crystal; space group; case; theory; remark; result
monoclinic NaLiCdO₂; C2/m, monoclinic; +2.25% (001) biaxial strain; hybrid DFT (HSE06); -; "longest distance from Cd to its first shell of neighbours 2.161 Å; strain normal to the (001) plane -1.482 %"
CdZn3Se3Te; Pmm2; +1.2% uniaxial strain along [010]; hybrid DFT (HSE06); -; "longest distance from Cd to its first shell of neighbours 2.652 Å; mean transverse strain -0.359 %"
hcp cadmium; P6₃/mmc, hexagonal; [112̄0] axis strained uniaxially by -2.25%; DFT (r2SCAN); doubtful: the k-mesh, or the interpolation on it, may be too coarse; "longest distance from Cd to its first shell of neighbours 3.493 Å; mean transverse strain 2.579 %"
monoclinic CdHgSe₂; Cm, monoclinic; -1.5% (001) biaxial strain; DFT (r2SCAN); -; "longest distance from Cd to its first shell of neighbours 2.654 Å; strain normal to the (001) plane 1.847 %"
monoclinic Sr₄CdHgAs₄; Cm, monoclinic; +1% (001) biaxial strain; hybrid DFT (HSE06); -; "longest distance from Cd to its first shell of neighbours 2.902 Å; strain normal to the (001) plane -0.988 %"
monoclinic Mg₂Cd₂Hg₂TeS₅; C2, monoclinic; [010] axis strained uniaxially by -3%; hybrid DFT (HSE06); -; "longest distance from Cd to its first shell of neighbours 2.573 Å; mean transverse strain 1.217 %"
monoclinic PbCdSn₂Se₄; P2/m, monoclinic; +0.8% (001) biaxial strain; DFT (r2SCAN); -; "longest distance from Cd to its first shell of neighbours 2.935 Å; strain normal to the (001) plane -0.858 %"
monoclinic MgCdZn₂S₄; Cm, monoclinic; +2.4% (001) biaxial strain; DFT (r2SCAN); -; "longest distance from Cd to its first shell of neighbours 2.554 Å; strain normal to the (001) plane -2.688 %"